Simulation summary

Mg6Zn5In in Imm2 was studied in PBE+D3, where its density of states within about 0.4 eV of the Fermi level equals 0.308 states/eV per atom.
A neutral Ta vacancy (site 1 of 4) in Sc5Ta5Ge6 in Pm (supercell of 32 atoms) was studied in r²SCAN, where its density of states within about 0.4 eV of the Fermi level equals 0.565 states/eV per atom.